Simulation summary

r2SCAN run on hexagonal BaO9Si3Ti in P-6c2, +0.5% biaxial strain in the (10-10) plane finished: c-axis lattice parameter = 9.857 Å, volumetric mass density = 3.628 g/cc, avg. NN distance rNN = 1.725 Å, smallest first-neighbour distance of barium = 2.773 Å, maximum distance from Ba to its first-shell neighbors = 2.787 Å, strain component in the direction normal to (10-10) = -0.396 %; vs measured: unstrained BaO9Si3Ti (P-6c2): density = 3.6 g/cm³ (298 K); unstrained BaO9Si3Ti (benitoite, P-6c2): a = 6.6, c = 9.71 Å
PBEsol run on rhombohedral Li7NbO6 in R3, +1% biaxial strain in the (10-10) plane finished: c-axis lattice parameter = 14.67 Å, volumetric mass density = 3.041 g/cc, avg. NN distance rNN = 1.924 Å, smallest first-neighbour distance of oxygen = 1.865 Å, maximum distance from O to its first-shell neighbors = 2.093 Å, strain component in the direction normal to (10-10) = -0.770 %